{"compound": "otherwise clean InN(10-10) surface", "system": "reaction H2O(g) + CH3* → OH* + CH4(g) (exchange with a surface group; the molecule's H atom bonds to the surface group's C atom, and the rest of the molecule stays on the surface) at a surface In atom, a neighbouring N bears H, 1.61 nm² cell", "method": "HSE06-D3(BJ)//r²SCAN+rVV10", "remark": "not checked against measurements", "energy barrier measured from the adsorbed state [eV]": 0.94, "transition state energy with respect to the isolated reactants [eV]": 0.09, "activation energy of the reverse reaction starting from the adsorbed products [eV]": 0.90}